DFT results

Task: estimate the rev-vdW-DF2//r²SCAN+rVV10 result for the reaction [C11H19O2]* + Mo(CO)6 → [C11H19O2]Mo(CO)5* + CO at a full inhibitor layer of 2,2,6,6-tetramethyl-3,5-heptanedione (enol) (bound by Hthd + OH* → C11H19O2* + H2O; 1.8 per nm²), less one molecule per cell, on amorphous Al2O3 surface with an OH density of 7.2 nm⁻² (1.11 nm² supercell) (remark: not checked against measurements; one patch of a glass that a learned potential made; the slab has a lower form).
Answer: transition-state energy relative to the separated reactants 1.25 eV, transition-state energy relative to the adsorbed state 1.81 eV, reaction energy from the separated reactants to the adsorbed products 0.71 eV and reaction energy to the fully separated products, referenced to the separated reactants 0.90 eV

Q: What does r²SCAN+rVV10 give for the reaction W(CO)6 → W(CO)5* + CO* at a full inhibitor layer of butanethiol (bound by BuSH → C4H9S* + ½ H2; 5.6 per nm²) on bare TiN(100) (1.78 nm² cell) (remark: not checked against measurements; from a constrained structure, not a true saddle; the inhibitors move aside, over an unknown barrier; the reference layer relaxed to a lower form)?
A: The transition-state energy relative to the separated reactants is 5.09 eV and the ΔETS, inhibited minus uninhibited surface, each at its best site is 6.23 eV.

Q: What does optB88-vdW//r²SCAN+rVV10 give for the reaction MoO2Cl2 → MoO2Cl* + Cl* at a full inhibitor layer of trichloro(propyl)silane (bound by Si(nPr)Cl3 → SiC3H7* + 3 Cl*; 2.0 per nm²) on bare Mo(110) (1.54 nm² cell) (remark: not checked against measurements; the inhibitors move aside, over an unknown barrier; the top may be a constrained point on the way into the layer)?
A: The transition-state energy relative to the separated reactants is -0.78 eV.

Q: What does optB88-vdW//r²SCAN+rVV10 give for the reaction N-H* + Hf(NMe2)4 → N-Hf(NMe2)3* + HNMe2 (Hf(NMe2)4 = tetrakis(dimethylamido)hafnium) at a full inhibitor layer of hexafluoroacetylacetone (enol) (bound by Hhfac + NH2* → C5HO2F6* + NH3; 1.7 per nm²) on amorphous Si3N4 with 4.3 NH2 and 4.3 NH per nm² (1.16 nm² cell) (remark: not checked against measurements; its edge-sharing tetrahedra may be unusually reactive; one patch of a glass that a learned potential made; the slab has a lower form)?
A: The transition-state energy relative to the separated reactants is 1.10 eV, the transition-state energy relative to the adsorbed state is 2.09 eV, the ΔETS, inhibited minus uninhibited surface, each at its best site is 2.04 eV and the reaction energy to the fully separated products, referenced to the separated reactants is 1.42 eV.

Q: What does optB88-vdW//r²SCAN+rVV10 give for the reaction C5HF6O2* + H2 → Hhfac + H* at a full inhibitor layer of hexafluoroacetylacetone (enol) (bound by Hhfac → C5HO2F6* + ½ H2; 2.0 per nm²) on W(110) (clean surface) (1.48 nm² supercell) (remark: r2SCAN+rVV10 missed its lab check on layers' densities and losses)?
A: The transition-state energy relative to the separated reactants is 0.83 eV, the largest barrier from a minimum on the path itself is 2.03 eV, the reaction energy from the separated reactants to the adsorbed products is 0.37 eV, the reaction energy to the fully separated products, referenced to the separated reactants is 3.34 eV and the reaction energy for desorption of the gaseous product is 2.97 eV.

Q: What does HSE06-D3(BJ)//r²SCAN+rVV10 give for the reaction [C2H2N3]* + MoO2Cl2 → Cl* + [C2H2N3]MoO2Cl at a full inhibitor layer of 1,2,4-triazole (bound by triazole + OH* → C2H2N3* + H2O; 3.4 per nm²) on amorphous SiO2 with 4.1 OH per nm² (1.45 nm² cell) (remark: not checked against measurements; from a constrained structure, not a true saddle; one patch of a glass that a learned potential made; the slab has a lower form)?
A: The transition-state energy relative to the separated reactants is 0.60 eV and the transition-state energy relative to the adsorbed state is 1.74 eV.

Q: What does r²SCAN+rVV10 give for the reaction Si-CH3 + H2S → Si-SH + CH4 of one molecule with one Si-CH3 bond in organosilicate glass (SiCOH) with two methyl groups to three Si (modelled as Si27C18O45H54) (at one 1.84 Å bond picked for a low product, with the attacked Si bonded to 3 O and 1 C, and the leaving C to 3 H and 1 Si at angles of 110°, 111° and 111° to the bond) (remark: barely checked against measurements; the glass is a bond-switching model; probably about 0.2 eV too low, to judge by coupled cluster on molecules)?
A: The barrier height ΔE‡ relative to the infinitely separated molecule and glass is 2.48 eV and the activation energy Ea from the lowest-energy pre-reaction state at the bond is 2.85 eV.

Task: estimate the rev-vdW-DF2//r²SCAN+rVV10 result for the reaction HfCp(NMe2)3 → C11H22HfN3* + H* (by C-H scission; HfCp(NMe2)3 = (cyclopentadienyl)tris(dimethylamido)hafnium) at a full inhibitor layer of acetylacetone (enol) (bound by Hacac → C5H7O2* + ½ H2; 2.5 per nm²) on bare Ru(0001) (1.57 nm² cell) (remark: not checked against measurements; the inhibitors move aside, over an unknown barrier).
Answer: transition-state energy relative to the separated reactants 0.60 eV, transition-state energy relative to the adsorbed state 1.46 eV, ΔETS, inhibited minus uninhibited surface, each at its best site 2.93 eV and reaction energy from the separated reactants to the adsorbed products 0.33 eV

Q: What does rev-vdW-DF2//r²SCAN+rVV10 give for the reaction [C2H5O]* + RuCp2 → C5H5* + [C2H5O]Ru(C5H5) (RuCp2 = bis(cyclopentadienyl)ruthenium) at a full inhibitor layer of ethanol (bound by EtOH → C2H5O* + ½ H2; 4.7 per nm²) on Cu(111) (clean surface) (1.48 nm² supercell) (remark: not checked against measurements; a lower path may exist; an inhibitor lifts off the surface, over an unknown barrier; from a constrained structure, not a true saddle; the true top may be higher)?
A: The transition-state energy relative to the separated reactants is 2.50 eV and the transition-state energy relative to the adsorbed state is 2.96 eV.

Task: estimate the r²SCAN on r²SCAN+rVV10 geometries result for the reaction Si-N + H2 → Si-H + H-N of one molecule with one Si-N bond in amorphous SiBCN with 8% H (modelled as Si28B24N54C8H10) (at one 1.86 Å bond picked for a low transition state, with the attacked Si bonded to 3 N and 1 C, and the leaving N to 3 Si at angles of 107° and 119° to the bond) (remark: barely checked against measurements; the glass is a bond-switching model; this glass's gap and easiest reactions may be those of defects; probably about 0.2 eV too low, to judge by coupled cluster on molecules).
Answer: barrier height ΔE‡ relative to the infinitely separated molecule and glass 1.07 eV and activation energy Ea from the lowest-energy pre-reaction state at the bond 0.97 eV

Task: estimate the HSE06-D3(BJ)//r²SCAN+rVV10 result for the reaction O-[C6H11]* + HfCl4 → O-HfCl3* + [C6H11]Cl at a full inhibitor layer of 3-hexyne (bound by hexyne + H* → C6H11*; 2.7 per nm²) on amorphous TiO2 surface with an OH density of 4.1 nm⁻² (1.46 nm² supercell) (remark: not checked against measurements; an unconfirmed saddle; one patch of a glass that a learned potential made).
Answer: transition-state energy relative to the separated reactants 0.04 eV and transition-state energy relative to the adsorbed state 2.16 eV

Task: estimate the optB88-vdW//r²SCAN+rVV10 result for the reaction O-H* + HfCp2Me2 → O-Hf(C5H5)Me2* + CpH (HfCp2Me2 = bis(cyclopentadienyl)dimethylhafnium) at a full inhibitor layer of acetic acid (bound by AcOH + OH* → C2H3O2* + H2O; 6.7 per nm²), less one molecule per cell, on amorphous HfO2 surface with an OH density of 6.7 nm⁻² (1.19 nm² supercell) (remark: not checked against measurements; a surface atom is drawn up, over an unknown barrier; from a constrained structure, not a true saddle; one patch of a glass that a learned potential made).
Answer: transition-state energy relative to the separated reactants 1.50 eV, transition-state energy relative to the adsorbed state 2.42 eV and ΔETS, inhibited minus uninhibited surface, each at its best site 1.59 eV